At the r2SCAN on HSE06 geometries level, the Sc-Ta pair (ScZr–TaZr) in monoclinic zirconium dioxide [P2₁/c] (charge -1, spin 1/2, about C1 symmetry, nucleus: O with 1 Ta at 2.17 Å and 3 Zr at 2.17 to 2.28 Å, 2.17 Å from the atom with the most spin) (remark: in a test radical the isotropic part was over 25% off the all-electron value) shows an isotropic part of the ¹⁷O hyperfine tensor of -1.54 MHz and an A_dip(¹⁷O) (A∥ = A_iso + 2A_dip) of -3.14 MHz.
At the HSE level, Mn incorporated on the Si sublattice (MnSi) in zinc-blende Si₀.₅Ge₀.₅ [F4̄3m] (an ordered alloy, charge -2, spin 5/2, about Td symmetry, nucleus: Ge with 3 Si at 2.37 Å and 1 Mn at 2.46 Å, 2.46 Å from the atom with the most spin, mean of 4 alike) (remark: the isotropic part lacks core polarization) shows an isotropic component of the germanium-73 hyperfine tensor of 5.51 MHz and a ⁷³Ge dipolar hyperfine constant T (A∥ = a_iso + 2T) of 0.13 MHz.
At the RPBE on r2SCAN geometries level, Be on Zr's site in amorphous Ru50Zr50 (mean over sites) (remark: the same calculation in r2SCAN missed its lab check; a learned potential made the glass; only 1 site gave a value; sites were chosen for an easy hop of the host's atom) shows a relative activation energy for vacancy hopping vs Zr (barrier difference less binding) of 0.03 eV.
At the rev-vdW-DF2 level, atomic O adsorbed on Al-terminated D023-ZrAl3(110) shows a smallest bond length between O of the adsorbate and Al of the surface of 1.79 Å and a smallest bond length between O of the adsorbate and Zr of the surface of 2.29 Å.
According to ωB97M-V/SMD//B3LYP-D4, the aqueous cleavage of the Si-N bond of Si(NH2)3-NH2 (a cluster model of silicon nitride) by OH⁻ (4 further explicit waters, etchant at 1 mol/L, associative path) (remark: this method missed its lab check; the change with temperature is unreliable; ωB97M-V's Si-N barriers are far below those from measured etch rates) has an activation free energy at 80 °C (largest rise from the reactants or any earlier minimum) of 71.4 kJ mol⁻¹ and a log10(k_Eyring/s⁻¹) per bond at 80 °C with 1 mol/L etchant of 2.3.
According to HSE06-D3(BJ)//r2SCAN+rVV10 with a ωB97M-V cluster correction, the reaction O-SiH2(NEt2)* + H2 → O-SiH3* + HNEt2 (co-reactant's ligand exchange; following O-H* + SiH2(NEt2)2 → O-SiH2(NEt2)* + HNEt2; the grafted Si is bonded to one O of the surface) on α-cristobalite SiO2(101) with 4.9 single silanols per nm² (1.63 nm² cell) (remark: not checked against measurements) has an adsorption energy E_ads of the reactant (negative = exothermic) of -0.07 eV, an energy of the separated products relative to the separated reactants of 0.92 eV, an energy of the adsorbed products relative to the separated reactants, prior to desorption of 0.33 eV and an energy change on desorption of the product molecule (adsorbed → gas) of 0.59 eV.
At the LC-ωPBE-D3(BJ)/SMD//B3LYP-D4 level, the reaction in which H₂O₂ in water oxidizes the germanium–selenium bond of the GeSe model cluster GeH₂(OH)-SeGeH₃ (extra explicit H2O: 3, etchant: 1 mol/L, reaction type: multistep oxidation) (remark: this method missed its lab check; B3LYP-D4 and ωB97M-V disagree, so the saddle may be misplaced) shows an activation free energy at 25 °C (largest rise from the reactants or any earlier minimum) of 168.0 kJ mol⁻¹ and a log10(k_Eyring/s⁻¹) per bond at 25 °C with 1 mol/L etchant of -16.6.
At the r²SCAN level, an In atom (bonded to 4 O and 1 H; to 5 O without the defect; 1.86 Å from the defect) at an O vacancy with one H 2.9 Å away (charge -1; as H on metal; the missing O was bonded to 1 In and 3 Zn; the metals nearest to the vacant site are Zn at 1.5 Å, Zn at 1.6 Å, Zn at 1.9 Å, In at 2.7 Å and In at 2.9 Å) in amorphous ternary oxide containing indium and zinc in a mole ratio of 1 to 2 (remark: such values missed their lab check, which had only other elements; a learned potential made the glass; metals trap two of the electrons, and in HSE06 such forms are almost never as stable as charge +1) shows a ¹¹⁵In nuclear quadrupole coupling constant (C_Q) of 230 MHz and an asymmetry parameter η of the electric field gradient tensor of 0.78.
According to ωB97M-V/SMD//B3LYP-D4, H₃O⁺-promoted hydrolysis of the Si–H bond of Si(OH)₃-H in aqueous acid (3 extra explicit H2O, [etchant] = 1 M, associative pathway) (remark: this method missed its lab check; a structure keeps a stray imaginary mode; probably too high, as the hydronium must stay beside the bond) has a relative free energy of the product complex (PC) at 25 °C, with the sum of the isolated reactants set to zero of -41.0 kJ mol⁻¹.
According to rev-vdW-DF2, H₂(ads) → 2 H(ads) on Ru(0001) with 6.9 preadsorbed Cl atoms per nm² (slab area 1.02 × 10⁻¹⁴ cm² per cell) (remark: not checked against measurements) has a reaction energy at infinite separation of the adsorbed species of -0.53 eV.
At the harmonic transition-state theory on RPBE//rev-vdW-DF2 level, the reaction Cu(hfac)(cod)* → Cu(cyclo[CCH2CH2CHCHCH2CH2CH])(hfac)* + H* on Al-terminated θ-CuAl2(001) (cod: 1,5-cyclooctadiene, hfac: hexafluoroacetylacetonate) (remark: a bond is so stretched that an adsorbate may be little more than its pieces; a lower path, on which other bonds change too, may exist; it probably has a faster way to split) shows a base-10 logarithm of the forward reaction rate constant in s⁻¹ at 200 °C of -1.8, a base-10 logarithm of the forward reaction rate constant in s⁻¹ at 300 °C of 0.7 and a base-10 logarithm of the forward reaction rate constant in s⁻¹ at 400 °C of 2.5.
At the r2SCAN ΔSCF on r2SCAN+rVV10 geometries level, a surface Al atom (bonded to 4 O; 3.0 Å below the adsorbate-free surface's top heavy atom) beside the adsorbed product of the step O-H* + InMe3 → O-InMe2* + CH4 on amorphous Al2O3 with 7.2 OH per nm² (coverage 0.90 per nm²) (remark: its lab check passed, but had no case like this; one small patch, and a learned potential made the glass; the surface is metastable, as it has a lower form; its calibration, in a metal, may not carry over; the product may have lower forms) shows an Al 2p3/2 binding energy (referenced to the vacuum level of the adsorbate-free surface, calibrated to one measured line) of 79.64 eV.